Crystal & Case & Theory & Remark & Hf 4f7/2 BE shift from the substrate signal [eV] & Hf 4f7/2 initial-state shift vs. the substrate line [eV] & Final-state component of the Hf 4f7/2 CLS (referenced to the substrate line) [eV] \\
\hline
F-terminated m-HfO$_2$($\bar{1}$11) (18.3 F nm⁻²) & surface Hf atom (bonded to 3 O and 4 F, and to S of the adsorbate; 2.1 Å below the adsorbate-free surface's top heavy atom) beside intact adsorbed EtSH, coverage = 0.76/nm2 & r²SCAN ΔSCF on r²SCAN+rVV10 geometries & its lab check passed, but had no case like this; the surface is metastable, as it has a lower form; a bond of the surface opens; less sure for a transition metal in a compound & 0.84 & 0.76 & 0.08 \\